Task: estimate the HSE06-D3(BJ)//r²SCAN+rVV10 result for bis(ethylcyclopentadienyl)ruthenium adsorbed on a full inhibitor layer of 1,3-diisopropylimidazol-2-ylidene (bound by IiPr + H* → C9H17N2*; 0.7 per nm²) on amorphous SiO2 with 4.1 OH per nm² (1.45 nm² cell) (remark: not checked against measurements; one patch of a glass that a learned potential made; the slab has a lower form).
Answer: molecular adsorption energy (negative if bound) -0.96 eV